Simulation summary

Formula & Symmetry & Case & Method & Remark & Result \\
\hline
Mg$_3$PdIn & C2/m, monoclinic & (110) slab, d$_{slab}$ = 8.3 Å & r2SCAN+rVV10 & doubtful: it includes the strain energy of another functional's geometry & surface energy σ 1.0 J m⁻² \\
MgCuP & F$\bar{4}$3m, cubic & (110) slab, d$_{slab}$ = 8.2 Å & r2SCAN & - & IP 3.4 eV \\
CdZn3STe3 & Pmm2 & Sb substituting for Te (next to 2 Cd and 2 Zn), 1 in 12 & r2SCAN & doubtful: the k-mesh, or the interpolation on it, may be too coarse & average bond length at the dopant site (4 nearest neighbors) 2.696 Å \\
KAgOsCl$_6$ & P312, trigonal & Se incorporated on the Cl sublattice, substitution level 1/18 & r2SCAN+rVV10 & - & theoretical largest eigenvalue gap in the neighborhood of the Fermi level 1.217 eV; theoretical E$_{gap}$ (HOMO-LUMO) 0.184 eV \\
Pt$_2$PdAu$_9$ & P4/mmm, tetragonal & neutral missing Au atom (site 1 of 4), supercell of 24 atoms & r2SCAN+SOC & - & electronic DOS in a window of about ±0.4 eV centered on the Fermi energy 0.457 states/eV per atom \\
Mg$_4$Co & C2/c, monoclinic & (001) slab, d$_{slab}$ = 7.8 Å & LDA & - & net magnetic moment μ 0.1 Bohr magnetons per atom \\
Cu$_2$MnZrS$_4$ & Fmm2, orthorhombic & neutral interstitial H, supercell of 32 atoms & PBEsol & - & total magnetization of the cell 1 μ_B; maximum atom-resolved spin moment 3.910 μ_B \\
RuPt5Pd4 & P4/mmm & (101) surface, 10.8 Å film & vdW-DF & doubtful & electronic DOS in a window of about ±0.2 eV centered on the Fermi energy 1.783 states/eV per atom \\
ZrWCoSi$_2$ & I$\bar{4}$m2, tetragonal & Nb incorporated on the W sublattice, substitution level 1/5 & r2SCAN & doubtful & substitution energy -0.6 eV \\
ordered MoS$_{0.5}$Se$_{1.5}$ & Pmm2, orthorhombic & neutral missing Mo atom (site 4 of 4), supercell of 48 atoms & r2SCAN+rVV10 & doubtful & total magnetization of the cell 4 μ_B \\
UPt$_2$Si$_2$ & Fmmm, orthorhombic & Lu incorporated on the U sublattice, substitution level 1/6 & PBEsol & - & substitution energy -1.4 eV \\
Na$_3$LiWO$_5$ & P$\bar{1}$, triclinic & (100) slab, d$_{slab}$ = 10.4 Å & HSE06 & - & theoretical direct band gap 3.590 eV \\
ZrCoGe & P4/nmm & (100) surface, 9.5 Å film & WC & doubtful: it includes the strain energy of another functional's geometry & surface energy σ 2.3 J m⁻² \\
ZnMoF6 & C2/m & - & HSE06 & - & theoretical electronic band gap 2.2 eV \\
Bi$_4$Te$_4$SO & P2/m, monoclinic & - & rev-vdW-DF2 & - & calculated density 7.829 g/cc; average nearest-neighbor distance ⟨d$_{NN}$⟩ 2.894 Å; lattice parameter a 7.222 Å; cell parameter along the b axis 4.182 Å; c 10.06 Å; conventional unit-cell parameter β 103.3 deg \\
B1 cadmium monoxide & - & - & PBEsol & - & electronic DOS in a window of about ±0.4 eV centered on the Fermi energy 0.272 states/eV per atom; largest normal-mode wavenumber at the simulation cell's Brillouin-zone center 381.0 1/cm \\
ordered Hg$_{0.5}$Zn$_{0.5}$S & Pmc2$_1$, orthorhombic & (010) slab, d$_{slab}$ = 20.7 Å & PBEsol & - & theoretical electronic band gap 0.9 eV \\
strontium dioxide & Cmcm, orthorhombic & (100) slab, d$_{slab}$ = 5.2 Å & PBEsol & - & theoretical direct band gap 2.499 eV \\
V$_2$Si$_2$O$_7$ & C2/m, monoclinic & B incorporated on the Si sublattice, substitution level 1/6 & r2SCAN+D3(BJ) & - & total magnetization of the cell 11 μ_B; maximum atom-resolved spin moment 1.593 μ_B \\
Ir$_7$Rh$_2$ & P$\bar{3}$1m, trigonal & (11$\bar{2}$0) slab, d$_{slab}$ = 9.4 Å & PBEsol & - & surface energy σ 3.1 J m⁻² \\
InGa$_3$AsSb$_3$ & R3m, rhombohedral & neutral In-on-Sb antisite (next to 3 Ga and 1 In), vs. pure elements, 32 atoms/cell & PET-MAD-S 1.6 (machine-learned potential) & - & ΔE$_f$ 1.5 eV \\
CrGe$_2$ & Pnma, orthorhombic & (001) slab, d$_{slab}$ = 4.1 Å & PBEsol & - & net magnetic moment μ 1.0 Bohr magnetons per atom \\
MgLaRhGe$_2$ & I$\bar{4}$m2, tetragonal & - & r2SCAN+SOC & doubtful: it includes the strain energy of another functional's geometry & heat of formation -0.8 eV atom⁻¹ \\
Na$_3$CrO$_4$ & I$\bar{4}$2m, tetragonal & (100) slab, d$_{slab}$ = 12.5 Å & r2SCAN & - & average nearest-neighbor distance ⟨d$_{NN}$⟩ 1.905 Å; extent of the slab's atomic coordinates along the surface normal 11.74 Å; minimum interatomic distance 1.657 Å \\